1. anosovite-type tantalum(V) nitride, erbium-on-tantalum substitution, Wyckoff 4c, CN = 6 (N), d_avg = 2.08 Å: DFT (r2SCAN) distance from the Er atom to its nearest neighbour, N (charge +3) 2.17 Å, displacement of the Er atom from the lattice site (charge +3) 0.18 Å, distance from the Er atom to its nearest neighbour, N (charge +2) 2.25 Å, displacement of the Er atom from the lattice site (charge +2) 0.25 Å